{"formula": "CaGa2As2O7", "sg": "R32", "xc": "r2SCANh", "calculated widest gap near the Fermi level [eV]": 5.192, "calculated gap between filled and empty levels [eV]": 5.192}
{"formula": "Hf3GeO8", "sg": "P2/m", "case": "substitutional Y on the Hf site (Y_Hf) (site 1 of 2), 1 of 6 replaced", "xc": "optB86b-vdW", "net spin moment of the cell [μB]": 0.973, "largest spin moment on one atom [μB]": 0.553}
{"formula": "La3Ni2Ge2", "sg": "Immm", "case": "(100) surface plane, 6.4 Å thick film", "xc": "HSE06 hybrid DFT", "remark": "doubtful: it includes the strain energy of another functional's geometry", "surface energy [J/m2]": 1.10}
{"formula": "KN2O2SF5", "sg": "P2_1/m", "case": "substitutional P on the S site (P_S), 1 of 4 replaced", "xc": "GW (G0W0 from HSE06)", "remark": "doubtful", "calculated widest gap near the Fermi level [eV]": 4.547}
{"formula": "Sc4IrCoNi2", "sg": "R-3m", "case": "substitutional Hf on the Sc site (Hf_Sc) (8-fold site), 1 of 16 replaced", "xc": "r2SCAN meta-GGA", "lattice constant a [Å]": 4.467, "lattice constant c [Å]": 21.86, "mean distance from the doped site to its 8 nearest neighbours [Å]": 2.705, "change in volume per atom [%]": 0.261}
{"formula": "ordered LiBiSe0.25S0.75", "sg": "Cm", "xc": "r2SCAN meta-GGA", "density [g/cm³]": 5.636, "mean distance to the nearest neighbour [Å]": 2.522, "lattice constant a [Å]": 9.310, "lattice constant b [Å]": 9.112, "lattice constant c [Å]": 8.558, "β of the conventional cell [°]": 122.5}
{"formula": "Y3Ag2Si4", "sg": "C2/m", "case": "neutral native Si interstitial (Si_i), 27-site supercell, all Δμ = 0 relative to the elemental phases", "xc": "optPBE-vdW", "remark": "doubtful: it includes the strain energy of another functional's geometry", "formation energy [eV]": 1.51}
{"formula": "ordered Mg0.2Cd0.8O", "sg": "I4/m", "case": "(001) surface plane, 6.9 Å thick film", "xc": "r2SCAN+D3(BJ)", "ionization energy [eV]": 4.98}
{"formula": "MgAuAg3", "sg": "Cmcm", "case": "(001) surface plane, 8.1 Å thick film", "xc": "HSE06 hybrid DFT", "remark": "doubtful: it includes the strain energy of another functional's geometry", "surface energy [J/m2]": 0.97}
{"formula": "LaAlTaNbO8", "sg": "P2", "xc": "DFT-LDA", "remark": "doubtful", "mean electron effective mass [m_e]": 4.69}
{"formula": "Mn4PSb2As", "sg": "Pm", "xc": "HSE06 hybrid DFT", "net magnetic moment [μB/atom]": 1.54}
{"formula": "ScRh2NiB", "sg": "P4/mmm", "case": "substitutional Co on the Rh site (Co_Rh), 1 of 12 replaced", "xc": "r2SCAN meta-GGA", "substitution energy [eV]": 1.15}
{"formula": "TiMo3N4", "sg": "P6_3/mmc", "case": "substitutional O on the N site (O_N) (next to 6 Mo), 1 of 16 replaced", "xc": "r2SCAN meta-GGA", "lattice constant a [Å]": 5.725, "lattice constant c [Å]": 5.604, "mean distance from the doped site to its 6 nearest neighbours [Å]": 2.265, "change in volume per atom [%]": 0.645}
{"formula": "Hf2Au3", "sg": "P4/nmm", "case": "(100) surface plane, 3.5 Å thick film", "xc": "HSE06 hybrid DFT", "density of states within about 0.2 eV of the Fermi level [states/eV per atom]": 0.618}
{"formula": "Ba2LuInSe5", "sg": "P21", "case": "neutral In vacancy, 36-atom cell", "xc": "DFT (PBEsol)", "remark": "doubtful: the moment doesn't fit the electron count, so bands are partly filled on this k-mesh", "net spin moment of the cell [μB]": 0.676, "largest spin moment on one atom [μB]": 0.201}
{"formula": "Lu2Sc2CS3", "sg": "Cmmm", "xc": "PET-OMAD-S (machine-learned potential)", "shear modulus (Hill average) [GPa]": 65.26, "Young's modulus (Hill average) [GPa]": 161.8, "highest zone-centre vibration of the computed cell [cm⁻¹]": 503.5, "energy of mixing from Sc4CS3 and Lu4CS3 in the Cmmm structure [meV/atom]": 34.71, "Poisson's ratio (Hill average)": 0.240, "longitudinal speed of sound in a polycrystal [km/s]": 5.337}